We ran r2SCAN on a slab cut parallel to the (100) plane of AlMn2Si (about 8 Å thick (on the ordered crystal's own axes), with Ga for the outermost Al) and found that its electronic density of states near the Fermi level (within about 0.2 eV) is 0.337 states/eV per atom, its spin polarization near the Fermi level is -52.58 % and its largest local spin magnetic moment μ_spin is 3.532 μB. When a neutral Ti vacancy in Ti3ZnN (P63/mmc) (30-atom cell, from the pure elements) is calculated with r2SCAN, the defect formation energy is 3.3 eV. We ran HSE06 on a Re substitutional on Ti in rock salt CTi (12.5% Re) and found that its electronic density of states near the Fermi level (within about 0.4 eV) is 0.275 states/eV per atom. We ran PBEsol on the (100) surface of CdZnS2 (Pmn21) (7.9 Å film) and found that its surface energy is 0.4 J m-2. We ran HSE06 on a neutral B-on-vanadium antisite in B3TaV (Cmcm, orthorhombic) (50-atom cell) and found that its electronic density of states near the Fermi level (within about 0.4 eV) is 0.238 states/eV per atom. We ran HSE06+D3 on a 2D sheet of 3R-CCl2Lu2 (2 layers) and found that its m_e* is 0.34 mₑ. When Ga6MgZn (P4/mmm, tetragonal) is calculated with LDA, the electronic density of states near the Fermi level (within about 0.4 eV) is 0.364 states/eV per atom. We ran HSE06 on an I substitutional on Br (3-fold site) in Br5Cs3Li2 (Cm, monoclinic) (1 in 15) and found that its theoretical widest band gap in the vicinity of the Fermi level is 5.004 eV and its theoretical occupied-unoccupied gap is 5.004 eV. When Ga4In8P3Sb9 (Fmm2, orthorhombic) is calculated with HISS+SOC (remark: doubtful: it includes the strain energy of another functional's geometry), the E_mix (ref. In2GaP3 and In2GaSb3, both P-4m2) is 28.05 meV/atom. When S substituting for Cl in CsCdCl2Br (P4/mmm) (1 in 12) is calculated with HSE06 (remark: doubtful), the theoretical widest band gap in the vicinity of the Fermi level is 1.958 eV. We ran HSE06 on Ge3NiSr (I4mm, tetragonal) and found that its electronic density of states near the Fermi level (within about 0.2 eV) is 0.278 states/eV per atom. When B2Rh5Sc2Si (P4/mbm, tetragonal) is calculated with rMS-RPBEl, the electronic density of states near the Fermi level (within about 0.4 eV) is 0.249 states/eV per atom. We ran TM on neutral interstitial Li in InN2Sc (Pmmm, orthorhombic) (24-atom cell, from the pure elements) (remark: doubtful: it includes the strain energy of another functional's geometry) and found that its defect formation energy is 2.4 eV. We ran PBEsol on the (100) surface of Ti5MoCu2 (I4/mmm) (4.4 Å film) and found that its work function Φ is 4.2 eV. We ran r2SCAN on K3AgAu2As2 (C2/m) and found that its formation energy from the elements is -0.5 eV per atom. We ran PBEsol on the (100) surface of Zr4N3 (I4/mmm) (4.5 Å film) and found that its surface energy is 1.7 J m-2. When the Hf2RuTa(110) surface (P4/mmm, tetragonal) (4.5 Å film) is calculated with PBEsol, the work function Φ is 4.0 eV. We ran r2SCAN on CoNi4Pt4 (I4/mmm, tetragonal) and found that its volume is 13 Å3/atom. We ran r2SCAN on Ni substituting for Al in MoRu3Al2 (P4/mmm) (1 in 8) and found that its electronic density of states near the Fermi level (within about 0.4 eV) is 0.688 states/eV per atom. We ran r2SCAN+SOC on an Al substitutional on Zn (site 4 of 4) in Cd2SSe5Zn4 (Cm, monoclinic) (1 in 12) (remark: doubtful) and found that its ΔE_sub is 1.0 eV. When Pt substituting for Ti in TiS3 (P21/m) (1 in 8) is calculated with optPBE-vdW (remark: doubtful: it includes the strain energy of another functional's geometry), the ΔE_sub is 4.4 eV. We ran PBEsol on an Y substitutional on Hf (6-fold site) in Ca4Hf4O11 (Pm, monoclinic) (1 in 8) (remark: doubtful: two programs disagree under PBEsol) and found that its ΔE_sub is -0.2 eV. When HfTiS4 (C2/m) is calculated with HSE06+D3, the lattice constant a is 13.30 Å, the unit-cell parameter b is 3.509 Å, the unit-cell parameter c is 6.074 Å, the density is 4.666 g/cm³, the average nearest-neighbor distance ⟨d_NN⟩ is 2.442 Å and the conventional-cell β is 117.0 deg. When Ti substituting for Cr in YCr2O6 (P-31m) (1 in 6) is calculated with vdW-DF (remark: doubtful: it includes the strain energy of another functional's geometry), the ΔE_sub is -3.3 eV. When Co4FeHf (F-43m, cubic) is calculated with HSE06 (remark: doubtful: the cells may be in different spin or electronic states, so their differences needn't come from the stated change), the electronic density of states near the Fermi level (within about 0.4 eV) is 0.420 states/eV per atom and the spin polarization near the Fermi level is -17.65 %. When Co4Cu2Ni (R3m, rhombohedral) is calculated with MACE-MPA-0 (machine-learned potential), the volume is 11 Å3/atom. When As2BaLi2 (I4/mmm, tetragonal) is calculated with HSE06, the theoretical widest band gap in the vicinity of the Fermi level is 0.607 eV and the theoretical occupied-unoccupied gap is 0.607 eV. We ran TASK on Cs3K4S4Tl (Pm, monoclinic) and found that its theoretical VBM–CBM gap is 3.6 eV. We ran PBEsol on the alpha-C3Mg2(001) surface (9.3 Å film) and found that its EA is 2.7 eV. When a slab cut parallel to the (10-11) plane of In2Ti3 (about 8 Å thick ({411} on the underlying cubic axes), with Al for the outermost In) is calculated with PBEsol, the theoretical VBM–CBM gap is 0.0 eV. When a neutral Ge vacancy in Cs2Hg3Ge2S8 (P-1) (30-atom cell) is calculated with HSE06, the theoretical widest band gap in the vicinity of the Fermi level is 2.400 eV and the theoretical occupied-unoccupied gap is 2.400 eV. We ran WC on the AuCu I(101) surface (6.6 Å film) and found that its work function Φ is 5.1 eV.